Calculated properties

formula, space group, method, remark, direct absorption edge (α = 1 μm⁻¹) [eV], calculated absorption threshold measured from the band-gap energy [eV], direct absorption edge (α = 10 μm⁻¹) [eV], coefficient of direct absorption for 589 nm light [per μm], "ideal solar cell efficiency η (thickness L = 0.5 μm, direct absorption) [%]"
Na2Li2TiSe4, I-42m, r²SCAN+rVV10 shifted to the HSE06 gap, -, 3.41, 0.22, 3.52, 0.00, 1.5
C32H34Cl4O6W2, "P-1, No. 2", r²SCAN+rVV10 shifted to the HSE06 gap, -, 3.06, 0.02, 3.11, 0.00, 3.1
rubidium sodium manganese oxide Rb2NaMnO4, "P2_1/m, No. 11", r²SCAN+U shifted to the HSE06 gap, -, 3.67, 0.03, 3.78, 0.00, 0.6
C2H5FeN2O2S, "P2_1/c, No. 14", r²SCAN+rVV10 shifted to the HSE06 gap, -, 3.41, 0.02, 3.77, 0.00, 1.6
manganese neptunium chloride MnNp2Cl8, "C2/m, No. 12", r²SCAN+U+rVV10 shifted to the HSE06 gap, -, 3.36, 0.00, 4.06, 0.00, 1.9
lead magnesium chloride PbMg2Cl6, "P-31m, No. 162", r²SCAN shifted to the HSE06 gap with spin–orbit coupling, -, 4.20, 0.00, 4.39, 0.00, 0.0
S4I2O15, "P1, No. 1", r²SCAN+rVV10 shifted to the HSE06 gap, -, 4.25, 0.51, 4.89, 0.00, 0.0
BaGa2P4O14, "P-1, No. 2", r²SCAN shifted to the HSE06 gap, -, 7.67, 0.72, 8.41, 0.00, 0.0
Pb2IF3, "Cmcm, No. 63", r²SCAN shifted to the HSE06 gap, -, 4.00, 0.08, 4.40, 0.00, 0.0
magnesium nickel oxide Mg5Ni3O8, "R-3m, No. 166", r²SCAN+U shifted to the HSE06 gap, -, 5.41, 0.17, 5.64, 0.00, 0.0
lutetium oxide Lu2O3, "R-3c, No. 167", r²SCAN shifted to the HSE06 gap, -, 5.96, 0.06, 6.85, 0.00, 0.0
C12H15Cl3, "P-1, No. 2", r²SCAN+rVV10 shifted to the HSE06 gap, -, 4.55, 0.21, 4.61, 0.00, 0.0
K3YAs2O6, P-3m1, r²SCAN shifted to the HSE06 gap, -, 5.11, 0.37, 5.28, 0.00, 0.0
thallium indium chromium oxide TlInCr2O8, "C2/m, No. 12", r²SCAN shifted to the HSE06 gap, -, 3.54, 0.12, 3.77, 0.00, 1.0
sodium strontium tin sulfide Na2SrSnS4, "R3c, No. 161", r²SCAN shifted to the HSE06 gap, -, 3.40, 0.06, 3.92, 0.00, 1.6
cesium vanadium fluoride CsVF5, "C2/c, No. 15", r²SCAN+U shifted to the HSE06 gap, -, 3.34, 0.00, 3.36, 0.00, 0.9
magnesium iodide MgI2, "R-3m, No. 166", r²SCAN+rVV10 shifted to the HSE06 gap, -, 4.95, 0.74, 5.58, 0.00, 0.0
SbO5As, "C2/c, No. 15", r²SCAN shifted to the HSE06 gap, -, 4.48, 0.48, 5.15, 0.00, 0.0
C22H28Cl6O2Sn2, "P-1, No. 2", r²SCAN+rVV10 shifted to the HSE06 gap, -, 3.67, 0.05, 3.87, 0.00, 0.6
WP4O13, P-1, r²SCAN+rVV10 shifted to the HSE06 gap, -, 3.44, 0.07, 3.66, 0.00, 1.5
cesium holmium tungsten oxide CsHoW2O8, "P-3m1, No. 164", r²SCAN shifted to the HSE06 gap, 4f levels left out, 6.31, 0.10, 6.53, 0.00, 0.0
BaZr(IO3)6, P-1, r²SCAN shifted to the HSE06 gap, -, 4.88, 0.12, 5.03, 0.00, 0.0
UC10O2N2H10Cl4, "P-1, No. 2", r²SCAN+rVV10 shifted to the HSE06 gap, -, 3.55, 0.05, 4.04, 0.00, 1.0
cesium gallium tin sulfide CsGaSnS4, "P2_1/m, No. 11", r²SCAN+rVV10 shifted to the HSE06 gap, -, 3.13, 0.21, 4.32, 0.00, 3.6
In2Cr3F8, P-1, r²SCAN+U+rVV10 shifted to the HSE06 gap, -, 2.80, 0.10, 3.44, 0.00, 6.2
LaAtBr2, "P2_1/m, No. 11", r²SCAN+rVV10 shifted to the HSE06 gap, -, 3.63, 0.18, 3.84, 0.00, 0.8
C4H12Cl2FeO4, "P2_1/c, No. 14", r²SCAN+rVV10 shifted to the HSE06 gap, -, 5.87, 1.77, 6.85, 0.00, 0.0
lithium zirconium nitride Li2ZrN2, "P-3m1, No. 164", r²SCAN shifted to the HSE06 gap, -, 3.54, 0.77, 3.65, 0.00, 0.8
LiK2BS3, "C2, No. 5", r²SCAN shifted to the HSE06 gap, -, 4.37, 0.28, 4.72, 0.00, 0.0
barium bismuth aluminum oxide Ba6Bi2Al12O27, "R3, No. 146", r²SCAN shifted to the HSE06 gap with spin–orbit coupling, -, 4.55, 0.41, 4.67, 0.00, 0.0
CaIrO3-type MgNaF3, -, r²SCAN shifted to the HSE06 gap, -, 9.30, 0.05, 9.80, 0.00, 0.0
Ruddlesden-Popper SrLa2Al2O7, I4/mmm, r²SCAN shifted to the HSE06 gap, -, 5.51, 1.14, 6.31, 0.00, 0.0